First-principles data

- CdSiAsP [I212121, no. 24], periodic 1/1 multilayer: HSE06 hybrid DFT density 4.542 g/cm³, mean distance to the nearest neighbour 2.367 Å, lattice constant a 5.761 Å, lattice constant b 5.840 Å, lattice constant c 10.71 Å, mean distance from P to its 4 nearest neighbours 2.427 Å
- Ga2AlInPAs3 [Pm, no. 6], periodic 3/3 multilayer: HSE06 hybrid DFT density 4.731 g/cm³, mean distance to the nearest neighbour 2.445 Å, lattice constant a 5.741 Å, lattice constant b 4.045 Å, lattice constant c 24.35 Å, β of the conventional cell 90.03 °
- ZrTiSi2O8 [I-4m2, no. 119], periodic 1/1 multilayer: HSE06 hybrid DFT density 4.353 g/cm³, mean distance to the nearest neighbour 1.694 Å, lattice constant a 6.461 Å, lattice constant c 5.907 Å, mean distance from Zr to its 8 nearest neighbours 2.175 Å, mean distance from Ti to its 8 nearest neighbours 2.115 Å
- SrMg2SnGe [P4/mmm, no. 123], periodic 2/2 multilayer: r2SCAN meta-GGA density 4.244 g/cm³, mean distance to the nearest neighbour 2.908 Å, lattice constant a 4.626 Å, lattice constant c 11.98 Å, mean distance from Sn to its 5 nearest neighbours 2.893 Å, mean distance from Ge to its 5 nearest neighbours 2.728 Å
- Ti2AlInN [P2/c], 2 + 2 superlattice: r2SCAN meta-GGA density 5.416 g/cm³, mean distance to the nearest neighbour 2.339 Å, lattice constant a 9.759 Å, lattice constant b 6.102 Å, lattice constant c 5.270 Å, β of the conventional cell 100.6 °
- B2 MgLi [Pm-3m]: r2SCAN meta-GGA density 1.287 g/cm³, mean distance to the nearest neighbour 2.970 Å, lattice constant a 3.429 Å, mean distance from Li to its 8 nearest neighbours 2.970 Å
- MoWPt4 [Pmmm], 1 + 1 superlattice: r2SCAN meta-GGA density 19.32 g/cm³, mean distance to the nearest neighbour 2.732 Å, lattice constant a 2.768 Å, lattice constant b 3.963 Å, lattice constant c 8.308 Å, mean distance from W to its 12 nearest neighbours 2.774 Å
- TaNbWAl [P4/mmm, no. 123], periodic 2/2 multilayer: r2SCAN meta-GGA density 11.94 g/cm³, mean distance to the nearest neighbour 2.796 Å, lattice constant a 3.336 Å, lattice constant c 12.11 Å, mean distance from Ta to its 14 nearest neighbours 2.985 Å, mean distance from Nb to its 14 nearest neighbours 2.990 Å
- Hf2V4AsP [C2/m, no. 12], periodic 2/2 multilayer: r2SCAN meta-GGA density 9.035 g/cm³, mean distance to the nearest neighbour 2.484 Å, lattice constant a 9.615 Å, lattice constant b 3.378 Å, lattice constant c 15.09 Å, β of the conventional cell 90.04 °
- Cs3CuAgI [P4/mmm, no. 123], periodic 1/1 multilayer: r2SCAN meta-GGA density 4.278 g/cm³, mean distance to the nearest neighbour 3.593 Å, lattice constant a 6.487 Å, lattice constant c 12.86 Å, mean distance from Cu to its nearest neighbour 2.483 Å, mean distance from Ag to its nearest neighbour 3.764 Å
- Pb2CdHgS3Se [R3m, no. 160], periodic 1/1 multilayer: HSE06 hybrid DFT density 7.778 g/cm³, mean distance to the nearest neighbour 2.828 Å, lattice constant a 4.096 Å, lattice constant c 39.78 Å, mean distance from Cd to its 6 nearest neighbours 2.812 Å, mean distance from Hg to its 6 nearest neighbours 2.797 Å
- Sn2Ge2SPoTe2 [Fmm2], 1 + 1 superlattice: r2SCAN meta-GGA density 6.103 g/cm³, mean distance to the nearest neighbour 2.782 Å, lattice constant a 8.710 Å, lattice constant b 12.13 Å, lattice constant c 9.057 Å, mean distance from Ge to its nearest neighbour 2.393 Å